When MoRuCo2 [P4/mmm] (on the lattice of TaRuCo2) is calculated with r²SCAN, the net spin moment is 0.4 Bohr magnetons per atom.

When CdCo₂Ge [Fm-3m] is calculated with SCAN, the net spin moment is 0.5 Bohr magnetons per atom.

When Cr₃Ge [Pm-3n] (on the lattice of Cr3Si) is calculated with PBEsol, the net spin moment is 0.0 Bohr magnetons per atom.

When NiCu [P4/mmm] (on the lattice of IrCu) is calculated with PBEsol, the net spin moment is 0.2 Bohr magnetons per atom.